compound; space group; method; bulk modulus B [GPa]
LaPtGe2; Cmcm; r2SCAN meta-GGA; 106